Q: What does Boltzmann equation in r2SCAN give for CaCdZn$_2$O$_4$ (calcium cadmium zinc oxide) (No. 121)?
A: The relative coherence contribution to the lattice thermal conductivity at room temperature (r2SCAN) is 2.05 %, the lattice thermal conductivity anisotropy ratio κ$_{max}$/κ$_{min}$ at room temperature (BTE, r2SCAN) is 1.58, the smallest principal value of the lattice thermal conductivity tensor at room temperature from the Boltzmann transport equation with r²SCAN is 7.14 W/(m·K), the average frequency-normalised phonon broadening at room temperature at the r2SCAN level is 1.3 % and the average κ$_L$ at room temperature (BTE, r2SCAN) is 9.93 W/(m·K).

Q: What does Boltzmann equation in r2SCAN give for La3YO6 (R-3)?
A: The relative coherence contribution to the lattice thermal conductivity at room temperature (r2SCAN) is 5.74 %, the lattice thermal conductivity anisotropy ratio κ$_{max}$/κ$_{min}$ at room temperature (BTE, r2SCAN) is 1.16, the smallest principal value of the lattice thermal conductivity tensor at room temperature from the Boltzmann transport equation with r²SCAN is 6.59 W/(m·K), the average frequency-normalised phonon broadening at room temperature at the r2SCAN level is 2.2 % and the average κ$_L$ at room temperature (BTE, r2SCAN) is 7.28 W/(m·K).